compound; space group; case; functional; remark; result
single interstitial Ni atom in a-GeSe; -; charge +3, mean over cells' lowest sites; r2SCAN; "a learned potential made the glass; charge or spin leaves the guest in some cells"; "Bader charge of Ni 0.15 e; net spin moment 1 μB"
intermetallic Ru2Al3; I4/mmm; vacancy-assisted Ni migration, on Ru's site, paired with a vacancy of Ru; r2SCAN; -; "Bader charge of Ni (in the lowest state) -1.74 e; magnetic moment of Ni (in the lowest state) 0 μB; relaxation volume (in the lowest state) -4.0 Å³; shortest Ni-Al distance (in the lowest state) 2.49 Å; shortest Ni-Ru distance (in the lowest state) 2.92 Å"